reaction Ru(cyclo[CH2CHCHCHCHCH])(cymene)* → Ru(cymene)* + cyclo[CH2CHCHCHCHCH]* on Ru(10-11), cymene: p-cymene by RPBE//rev-vdW-DF2 (remark: the barrier may be too low, as DFT didn't follow the whole path; the barrier may be far too high, as the path may not begin at the reactant's lowest pose) → activation barrier from the adsorbed reactant 0.44 eV
the reaction MoH(Cp)* → Mo(Cp)* + H* on Mo(321) by RPBE//rev-vdW-DF2 → activation barrier from the adsorbed reactant 0.16 eV